{"formula": "monoclinic LaTaO4", "sg": "P2_1/c", "xc": "r²SCAN", "formation energy per atom [eV per atom]": -3.52}
{"formula": "H2O", "sg": "I4_1/amd", "xc": "r²SCAN+rVV10", "formation energy per atom [eV per atom]": -1.06, "observed": "H2O (ice, P63/mmc): formation enthalpy = -292.72 kJ/mol, or -1.0113 eV/atom (298 K)"}
{"formula": "post-perovskite MgGeO3", "sg": "Cmcm", "xc": "r²SCAN", "formation energy per atom [eV per atom]": -2.21, "observed": "MgGeO3 (phase not stated): formation enthalpy = -1208.3 kJ/mol (298 K)"}
{"formula": "KMnP", "sg": "P4/nmm", "xc": "r²SCAN", "formation energy per atom [eV per atom]": -0.70}
{"formula": "CaTaVO6", "sg": "Cm", "xc": "r²SCAN+rVV10", "formation energy per atom [eV per atom]": -3.05}
{"formula": "MgPd4In3", "sg": "Im-3m", "xc": "r²SCAN", "formation energy per atom [eV per atom]": -0.64}
{"formula": "ScTa4C5", "sg": "I4/m", "xc": "r²SCAN", "formation energy per atom [eV per atom]": -0.79}
{"formula": "Sr4NiAu", "sg": "P2_1/c", "xc": "r²SCAN", "formation energy per atom [eV per atom]": -0.27}